DFT results

formula; space group; method; shear elastic modulus [GPa]; elastic modulus (E) [GPa]
Ag2HgSiSe2S2; C2; r2SCAN+rVV10; 12; 34
NiAgSn2; P-3m1; r2SCAN+rVV10; 39; 102